Within r²SCAN+rVV10, Ba2YInSe5 (Cmc21) (T/K = 300) is found to have a lattice thermal conductivity along the a axis within a single 100 nm grain of 2.3 W m-1 K-1, a lattice thermal conductivity κL of an individual 100 nm crystallite along the b axis of 0.73 W m-1 K-1 and a lattice thermal conductivity κL of an individual 100 nm crystallite along the c axis of 0.94 W m-1 K-1. Within r2SCAN meta-GGA, SrZnF4 (I41/a) (T/K = 300) is found to have a lattice thermal conductivity along the a axis within a single 100 nm grain of 1.7 W m-1 K-1, a lattice thermal conductivity κL of an individual 100 nm crystallite along the b axis of 1.7 W m-1 K-1 and a lattice thermal conductivity κL of an individual 100 nm crystallite along the c axis of 1.5 W m-1 K-1. Within r2SCAN meta-GGA, Sr2PtRuO6 (C2/m) (T/K = 300) is found to have a lattice thermal conductivity along the a axis within a single 100 nm grain of 2.5 W m-1 K-1, a lattice thermal conductivity κL of an individual 100 nm crystallite along the b axis of 3.9 W m-1 K-1 and a lattice thermal conductivity κL of an individual 100 nm crystallite along the c axis of 4.4 W m-1 K-1. Within r2SCAN meta-GGA, SrYAgSe2S (Cmcm) (T/K = 600) is found to have a lattice thermal conductivity along the a axis within a single 100 nm grain of 0.98 W m-1 K-1, a lattice thermal conductivity κL of an individual 100 nm crystallite along the b axis of 0.46 W m-1 K-1 and a lattice thermal conductivity κL of an individual 100 nm crystallite along the c axis of 0.65 W m-1 K-1. Ga2Te2S (Cc) (T/K = 300) was studied in r²SCAN+rVV10, where its lattice thermal conductivity along the a axis within a single 100 nm grain equals 1.2 W m-1 K-1, its lattice thermal conductivity κL of an individual 100 nm crystallite along the b axis equals 1.0 W m-1 K-1 and its lattice thermal conductivity κL of an individual 100 nm crystallite along the c axis equals 1.7 W m-1 K-1. NaAlO2 (Pna21) (T/K = 600) was studied in r2SCAN meta-GGA, where its lattice thermal conductivity along the a axis within a single 100 nm grain equals 3.2 W m-1 K-1, its lattice thermal conductivity κL of an individual 100 nm crystallite along the b axis equals 4.2 W m-1 K-1 and its lattice thermal conductivity κL of an individual 100 nm crystallite along the c axis equals 3.4 W m-1 K-1. Within r2SCAN meta-GGA, ε-VO(PO4) (Cc) (at 300 K) is found to have a lattice thermal conductivity along the a axis within a single 100 nm grain of 5.7 W m-1 K-1, a lattice thermal conductivity κL of an individual 100 nm crystallite along the b axis of 2.8 W m-1 K-1 and a lattice thermal conductivity κL of an individual 100 nm crystallite along the c axis of 5.0 W m-1 K-1. Ca2HfS4 (Cmmm) (T/K = 600) was studied in r2SCAN meta-GGA, where its lattice thermal conductivity along the a axis within a single 100 nm grain equals 1.7 W m-1 K-1, its lattice thermal conductivity κL of an individual 100 nm crystallite along the b axis equals 1.6 W m-1 K-1 and its lattice thermal conductivity κL of an individual 100 nm crystallite along the c axis equals 3.4 W m-1 K-1. SiTeS (P21/c) (T/K = 300) was studied in r²SCAN+rVV10, where its lattice thermal conductivity along the a axis within a single 100 nm grain equals 0.76 W m-1 K-1, its lattice thermal conductivity κL of an individual 100 nm crystallite along the b axis equals 1.3 W m-1 K-1 and its lattice thermal conductivity κL of an individual 100 nm crystallite along the c axis equals 2.4 W m-1 K-1. BiSc3S6 (P21/m) (T/K = 300) was studied in r2SCAN meta-GGA, where its lattice thermal conductivity along the a axis within a single 100 nm grain equals 0.84 W m-1 K-1, its lattice thermal conductivity κL of an individual 100 nm crystallite along the b axis equals 2.2 W m-1 K-1 and its lattice thermal conductivity κL of an individual 100 nm crystallite along the c axis equals 1.2 W m-1 K-1. CuGeON (Pmc21) (T/K = 300) was studied in r2SCAN meta-GGA, where its lattice thermal conductivity along the a axis within a single 100 nm grain equals 15 W m-1 K-1, its lattice thermal conductivity κL of an individual 100 nm crystallite along the b axis equals 9.3 W m-1 K-1 and its lattice thermal conductivity κL of an individual 100 nm crystallite along the c axis equals 14 W m-1 K-1. Within r2SCAN meta-GGA, Ba2VS3F2 (Pnma) (T/K = 300) is found to have a lattice thermal conductivity along the a axis within a single 100 nm grain of 2.1 W m-1 K-1, a lattice thermal conductivity κL of an individual 100 nm crystallite along the b axis of 1.4 W m-1 K-1 and a lattice thermal conductivity κL of an individual 100 nm crystallite along the c axis of 1.4 W m-1 K-1. HfNb3O6 (R-3) (T/K = 300) was studied in r2SCAN meta-GGA, where its lattice thermal conductivity along the a axis within a single 100 nm grain equals 5.3 W m-1 K-1, its lattice thermal conductivity κL of an individual 100 nm crystallite along the b axis equals 5.3 W m-1 K-1 and its lattice thermal conductivity κL of an individual 100 nm crystallite along the c axis equals 6.1 W m-1 K-1. Within r2SCAN meta-GGA, RuIrF6 (R-3) (at 600 K) is found to have a lattice thermal conductivity along the a axis within a single 100 nm grain of 5.7 W m-1 K-1, a lattice thermal conductivity κL of an individual 100 nm crystallite along the b axis of 5.7 W m-1 K-1 and a lattice thermal conductivity κL of an individual 100 nm crystallite along the c axis of 7.8 W m-1 K-1. Within r²SCAN+rVV10, chalcopyrite ZnSiSb2 (T/K = 600) is found to have a lattice thermal conductivity along the a axis within a single 100 nm grain of 4.3 W m-1 K-1, a lattice thermal conductivity κL of an individual 100 nm crystallite along the b axis of 4.3 W m-1 K-1 and a lattice thermal conductivity κL of an individual 100 nm crystallite along the c axis of 3.5 W m-1 K-1. MgFeCr4O8 (Cm) (T/K = 600) was studied in r²SCAN+U, where its lattice thermal conductivity along the a axis within a single 100 nm grain equals 5.4 W m-1 K-1, its lattice thermal conductivity κL of an individual 100 nm crystallite along the b axis equals 5.6 W m-1 K-1 and its lattice thermal conductivity κL of an individual 100 nm crystallite along the c axis equals 5.5 W m-1 K-1. Nd2Cu2O5 (Pbam) (T/K = 300) was studied in r2SCAN meta-GGA, where its lattice thermal conductivity along the a axis within a single 100 nm grain equals 1.9 W m-1 K-1, its lattice thermal conductivity κL of an individual 100 nm crystallite along the b axis equals 1.8 W m-1 K-1 and its lattice thermal conductivity κL of an individual 100 nm crystallite along the c axis equals 3.2 W m-1 K-1. Within r2SCAN meta-GGA, Ce3FeInS7 (P63) (at 300 K) is found to have a lattice thermal conductivity along the a axis within a single 100 nm grain of 0.60 W m-1 K-1, a lattice thermal conductivity κL of an individual 100 nm crystallite along the b axis of 0.60 W m-1 K-1 and a lattice thermal conductivity κL of an individual 100 nm crystallite along the c axis of 1.0 W m-1 K-1. Ba2SnOF6 (Cc) (T/K = 300) was studied in r2SCAN meta-GGA, where its lattice thermal conductivity along the a axis within a single 100 nm grain equals 1.1 W m-1 K-1, its lattice thermal conductivity κL of an individual 100 nm crystallite along the b axis equals 0.95 W m-1 K-1 and its lattice thermal conductivity κL of an individual 100 nm crystallite along the c axis equals 1.5 W m-1 K-1. Within r²SCAN+rVV10, TiOF2 (C2221) (at 600 K) is found to have a lattice thermal conductivity along the a axis within a single 100 nm grain of 2.5 W m-1 K-1, a lattice thermal conductivity κL of an individual 100 nm crystallite along the b axis of 1.5 W m-1 K-1 and a lattice thermal conductivity κL of an individual 100 nm crystallite along the c axis of 3.9 W m-1 K-1. Within r2SCAN meta-GGA, MgHfO3 (R3c) (T/K = 300) is found to have a lattice thermal conductivity along the a axis within a single 100 nm grain of 6.2 W m-1 K-1, a lattice thermal conductivity κL of an individual 100 nm crystallite along the b axis of 6.2 W m-1 K-1 and a lattice thermal conductivity κL of an individual 100 nm crystallite along the c axis of 7.3 W m-1 K-1. Within r2SCAN meta-GGA, Ge2P2S6 (P21/c) (at 600 K) is found to have a lattice thermal conductivity along the a axis within a single 100 nm grain of 1.2 W m-1 K-1, a lattice thermal conductivity κL of an individual 100 nm crystallite along the b axis of 0.47 W m-1 K-1 and a lattice thermal conductivity κL of an individual 100 nm crystallite along the c axis of 0.79 W m-1 K-1. Sn2P2S6 (Pc) (T/K = 300) was studied in r²SCAN+rVV10, where its lattice thermal conductivity along the a axis within a single 100 nm grain equals 0.62 W m-1 K-1, its lattice thermal conductivity κL of an individual 100 nm crystallite along the b axis equals 0.52 W m-1 K-1 and its lattice thermal conductivity κL of an individual 100 nm crystallite along the c axis equals 0.51 W m-1 K-1. Within r²SCAN+rVV10, Cs2Sn3Sb2S10 (P21/c) (T/K = 300) is found to have a lattice thermal conductivity along the a axis within a single 100 nm grain of 0.43 W m-1 K-1, a lattice thermal conductivity κL of an individual 100 nm crystallite along the b axis of 0.36 W m-1 K-1 and a lattice thermal conductivity κL of an individual 100 nm crystallite along the c axis of 0.65 W m-1 K-1. Within r²SCAN+rVV10, MgGeO3 (P21/m) (T/K = 300) is found to have a lattice thermal conductivity along the a axis within a single 100 nm grain of 9.9 W m-1 K-1, a lattice thermal conductivity κL of an individual 100 nm crystallite along the b axis of 27 W m-1 K-1 and a lattice thermal conductivity κL of an individual 100 nm crystallite along the c axis of 4.0 W m-1 K-1. Within r2SCAN meta-GGA, CdAl4As4Se (R3m) (at 300 K) is found to have a lattice thermal conductivity along the a axis within a single 100 nm grain of 12 W m-1 K-1, a lattice thermal conductivity κL of an individual 100 nm crystallite along the b axis of 12 W m-1 K-1 and a lattice thermal conductivity κL of an individual 100 nm crystallite along the c axis of 1.9 W m-1 K-1. CoMn2O6 (C2/m) (T/K = 600) was studied in r²SCAN+U+rVV10, where its lattice thermal conductivity along the a axis within a single 100 nm grain equals 20 W m-1 K-1, its lattice thermal conductivity κL of an individual 100 nm crystallite along the b axis equals 49 W m-1 K-1 and its lattice thermal conductivity κL of an individual 100 nm crystallite along the c axis equals 16 W m-1 K-1. NiMnTeO6 (P42nm) (T/K = 600) was studied in r²SCAN+U, where its lattice thermal conductivity along the a axis within a single 100 nm grain equals 7.7 W m-1 K-1, its lattice thermal conductivity κL of an individual 100 nm crystallite along the b axis equals 7.7 W m-1 K-1 and its lattice thermal conductivity κL of an individual 100 nm crystallite along the c axis equals 8.3 W m-1 K-1. TlBiP2S6 (P21) (T/K = 300) was studied in r2SCAN meta-GGA, where its lattice thermal conductivity along the a axis within a single 100 nm grain equals 0.35 W m-1 K-1, its lattice thermal conductivity κL of an individual 100 nm crystallite along the b axis equals 0.36 W m-1 K-1 and its lattice thermal conductivity κL of an individual 100 nm crystallite along the c axis equals 0.33 W m-1 K-1. Within r2SCAN meta-GGA, Sr2Pd3O8 (C2/m) (T/K = 600) is found to have a lattice thermal conductivity along the a axis within a single 100 nm grain of 3.0 W m-1 K-1, a lattice thermal conductivity κL of an individual 100 nm crystallite along the b axis of 4.7 W m-1 K-1 and a lattice thermal conductivity κL of an individual 100 nm crystallite along the c axis of 4.8 W m-1 K-1. ordered Mg0.75Zn0.25O (Cmmm) (T/K = 600) was studied in r2SCAN meta-GGA, where its lattice thermal conductivity along the a axis within a single 100 nm grain equals 6.0 W m-1 K-1, its lattice thermal conductivity κL of an individual 100 nm crystallite along the b axis equals 5.5 W m-1 K-1 and its lattice thermal conductivity κL of an individual 100 nm crystallite along the c axis equals 7.2 W m-1 K-1. Within r2SCAN meta-GGA, SrZrGe2O7 (C2) (T/K = 600) is found to have a lattice thermal conductivity along the a axis within a single 100 nm grain of 1.7 W m-1 K-1, a lattice thermal conductivity κL of an individual 100 nm crystallite along the b axis of 1.2 W m-1 K-1 and a lattice thermal conductivity κL of an individual 100 nm crystallite along the c axis of 1.6 W m-1 K-1.